Calculations on interstitial H near the interface of GeO2 on Ge(001) (7.7 Å into the Ge from interface 2, bonded to 2 Ge at charge +1, bonded to 1 Ge at charge -1) with TASK (remark: one site in one model; a metastable level in HSE06; the same calculation in HSE06 missed its lab check) yield a thermodynamic transition level ε(+1/0) relative to the Ge valence band maximum of 0.34 eV.